First-principles data

Calculations on the mean spectrum of 8 random O atoms in a-InGaZnO4 at a low density of 5.53 g/cm³ (no defects, quench #3, broadening = 1 eV, energy calibrated to expt. ZnO peak) with LAK with a full core hole on r2SCAN geometries (remark: not checked against measurements; a learned potential made the glass) yield an O K-edge XANES peak height (absolute cross section, peak 1 of 2) of 0.93 Mb and an O K-edge XAS intensity at the top of peak 2 of 2 (as a cross section) of 0.70 Mb.